Simulation summary

Q: What does LDA give for PbSSeSn (#6)?
A: The calculated direct band gap is 0.832 eV.

Task: estimate the PET-OMat-S (machine-learned potential) result for C₄Ge₂Si₅Sn (#156) ([11̄00] axis strained uniaxially by +1.2%).
Answer: atomic volume 14.6 A^3/atom

Q: What does WC give for MnO₂Zn (#26) (biaxial ε_∥ = -3%, (001) plane)?
A: The calculated VBM–CBM gap is 0.00 eV.

Q: What does SevenNet-l3i5 (machine-learned potential) give for Br₂K₂Na₂O (#139)?
A: The E_f is -1.46 eV per atom.

Q: What does PBE give for AlB4N3As2 (Cm)?
A: The average DOS within approximately ±0.2 eV of the Fermi level is 0.210 states/eV per atom.

Task: estimate the EAM (force field) result for AgCu₂Ni (#166) (remark: without LO-TO splitting).
Answer: ω_max(Γ) 262 cm^-1

Q: What does LDA give for GeSi₂Sn (#8) ([100] axis strained uniaxially by -1.2%)?
A: The cell parameter a is 20.89 Å, the b-axis lattice constant is 4.005 Å, the cell length c is 7.068 Å, the density is 4.412 g cm⁻³, the average nearest-neighbor distance ⟨d_NN⟩ is 2.416 Å and the minimum first-shell coordination distance d_min of Ge is 2.414 Å.

Task: estimate the MACE-MPA-0 (machine-learned potential) result for ScGaGeO (R-3m) (remark: doubtful: it relaxed to a cell whose proportions differ from the given one's by over 8%).
Answer: E_f -1.33 eV per atom